Q: What does r2SCAN+rVV10 on rescaled r2SCAN geometries give for Cl trapped at a vacancy of Ni in NiSi [Pnma] (Cl next to 5 Ni and 1 Si, one Si atom moved from its own site to a site of Ni) (remark: not checked against measurements; the small cell strains the interstitial, raising its energy)?
A: The ZPE-uncorrected E_bind(Cl_i–vacancy) with attraction taken as positive is 2.13 eV and the trapping energy of interstitial chlorine at the vacancy (positive if trapping is favourable, including r2SCAN zero-point energy) is 2.13 eV.

Task: estimate the r2SCAN meta-GGA result for the V_Al–Cl complex in cobalt aluminide [Pm-3m] (Cl next to 8 Co and 1 Al) (remark: not checked against measurements; run without spin, though r2SCAN would give the crystal moments; the small cell strains the interstitial, raising its energy).
Answer: ZPE-uncorrected E_bind(Cl_i–vacancy) with attraction taken as positive 5.49 eV and binding energy E_b between the vacancy and the Cl interstitial (zero-point vibrations included, positive if binding is favourable) 5.52 eV